## potassium niobium selenide K<sub>3</sub>NbSe<sub>4</sub> (No. 62)
HSE06 results
high-frequency dielectric constant ε<sub>∞</sub>: 4.12
n: 2.03
Δn: 0.056
below-gap reflectance: 0.116
electronic contribution to the polarizability: 31.0 Å³ per formula unit

## barium lanthanum gallium selenide Ba<sub>2</sub>LaGaSe<sub>5</sub> (No. 2)
r2SCAN and r2SCAN+rVV10 results
high-frequency dielectric constant ε<sub>∞</sub>: 5.64
ε<sub>ionic</sub>: 6.86
n: 2.37
Δn: 0.075
below-gap reflectance: 0.166
electronic contribution to the polarizability: 39.7 Å³ per formula unit

## scandium tungsten oxide ScWO<sub>4</sub> (No. 65)
r2SCAN+U and HSE06 results
high-frequency dielectric constant ε<sub>∞</sub>: 4.83
ε<sub>ionic</sub>: 31.9
n: 2.20
Δn: 0.246
below-gap reflectance: 0.140
electronic contribution to the polarizability: 9.40 Å³ per formula unit

## CaLaGa3OS6 (P21)
r2SCAN results
high-frequency dielectric constant ε<sub>∞</sub>: 5.08
ε<sub>ionic</sub>: 5.85
n: 2.25
Δn: 0.079
below-gap reflectance: 0.148
electronic contribution to the polarizability: 36.3 Å³ per formula unit

## CuSbBO<sub>5</sub> (No. 15)
r2SCAN and HSE06 results
remark: has imaginary modes
high-frequency dielectric constant ε<sub>∞</sub>: 3.76
n: 1.94
Δn: 0.167
below-gap reflectance: 0.102
electronic contribution to the polarizability: 9.54 Å³ per formula unit
maximum polar-mode LO frequency ω<sub>LO</sub>: 1130 cm⁻¹

## brannerite-type zinc metavanadate (No. 12)
r2SCAN results
high-frequency dielectric constant ε<sub>∞</sub>: 5.31
ε<sub>ionic</sub>: 13.6
n: 2.30
Δn: 0.273
below-gap reflectance: 0.156
electronic contribution to the polarizability: 14.1 Å³ per formula unit

## tungsten molybdenum oxide WMo<sub>2</sub>O<sub>6</sub> (No. 136)
HSE06 results
high-frequency dielectric constant ε<sub>∞</sub>: 7.73
n: 2.78
Δn: 0.048
below-gap reflectance: 0.222
electronic contribution to the polarizability: 17.6 Å³ per formula unit

## indium chromium oxide InCrO<sub>3</sub> (No. 148)
r2SCAN+U and HSE06 results
high-frequency dielectric constant ε<sub>∞</sub>: 4.57
ε<sub>ionic</sub>: 6.77
n: 2.14
Δn: 0.042
below-gap reflectance: 0.132
electronic contribution to the polarizability: 7.28 Å³ per formula unit